| formula | system | method | remark | change in the cell's dipole moment on adsorption (positive if its positive end points outward) [e Å] | zero-point correction to the adsorption energy [eV] | harmonic entropy of adsorption (250 °C, 1 bar) [J/(mol K)] |
|---|---|---|---|---|---|---|
| bare amorphous HfO2 substrate | bis(ethylbenzene)molybdenum adsorbed, A = 1.19 nm² per cell | r²SCAN+rVV10 | crowded by its periodic images; one patch of a glass that a learned potential made | 0.72 | 0.04 | -209 |